The removal of one surface atom as SiH3(g) on Si(110), with one H on each top Si atom, after adsorbing 9.6 H per nm² (1.25 nm² cell) was studied in RPBE//r2SCAN+rVV10 (remark: not checked against measurements; a rebuilt layer, which a real surface needn't reach; an upper bound), where its minimum removal energy over the sites sampled, any ligands coming from the surface equals 2.28 eV.

The band of the scissor of CH2 bonded to three Ru (one mode per cell) at the reacting site after the step Me* → CH2* + H* (earlier: Me is adsorbed alone) on clean Ru(0001) (1.0 nm² cell) was studied in rev-vdW-DF2 (remark: not checked against measurements; the product may have lower forms), where its surface-normal component of the infrared intensity per cell equals 4.2 km/mol.

Within rev-vdW-DF2, Co/Si-terminated CoSi2(110) with B in a subsurface interstitial position (1.2 B atoms/nm², most stable site 2.15 to 4.3 Å deep) (remark: this method missed its lab check on pure metals) is found to have a ΔE_abs for BH3(g) → B(abs) + 3/2 H2(g) (negative if exothermic) of 0.54 eV and an energy with respect to surface-adsorbed B of 0.75 eV.

Within RPBE on PBEsol geometries, argon replacing tungsten at the pure edge (1/2)⟨111⟩ dislocation in W (Im-3m, #229) (Burgers vector 1/2⟨111⟩, line along ⟨112⟩, glide plane (110), one defect per 7.7 Å of line) (remark: the same calculation in r2SCAN missed its lab check) is found to have an E_b to the dislocation, positive if attractive of 2.92 eV.

Within r2SCAN with semicore states, an O atom (bonded to 2 In and 1 Ga at 1.86 to 2.35 Å) in amorphous In-Ga oxide (In:Ga = 1:2) (defect-free, quenched sample 4) (remark: such values missed their lab check; a learned potential made the glass) is found to have a ¹⁷O NMR quadrupolar coupling parameter C_Q of 4.20 MHz.

zinc blende Al0.75Sc0.25N with Ti on 8.33% of the cation sites and C on 8.33% of the anion sites (stress-free, one quasi-random Al32Sc12Ti4C4N44 cell) was studied in r2SCAN+rVV10, where its effective coordination number of Al equals 4.0, its average length of bonds to Al equals 1.918 Å, its effective coordination number of Sc equals 4.0, its average length of bonds to Sc equals 2.075 Å, its effective coordination number of Ti equals 4.0 and its average length of bonds to Ti equals 1.953 Å.

Within HISS, a vacant Si site complexed with Sc on the Si site (Va_{Si}–Sc_{Si}) in 4H-SiC (on the hexagonal site of Si and the quasi-cubic site of Si, net spin 2 μB at charge -1 and 3 μB at charge -2, in a metastable form at charge -1) (remark: the same atoms are lower as another defect; may be a broken-symmetry spin state; the spin is unsure; the pair isn't bound at some charges; this method missed its lab check) is found to have a (2−/−) level relative to the valence band maximum of 2.13 eV and a (2−/−) level's depth below the conduction band minimum of 1.55 eV.

Within r2SCAN+rVV10, interstitial C in γ-InSe (R3m) is found to have a QTAIM charge of the C atom with the defect in the +1 charge state of -1.07 e and a QTAIM charge of the C atom with the defect in the -1 charge state of -1.18 e.